Calculated properties

GGA-PBE predicts that rhombohedral BaTi6S8 [R-3] (NSP calculation) has a mass density of 3.67 g cm⁻³, an E_coh of 5.32 eV atom⁻¹ and an electronic DOS g(E_F) of 1.31 per eV per atom.
r²SCAN predicts that rhombohedral Be3B12C2 [R3m] has a mass density of 2.60 g cm⁻³, an E_coh of 5.90 eV atom⁻¹ and an electronic DOS g(E_F) of 0.165 per eV per atom.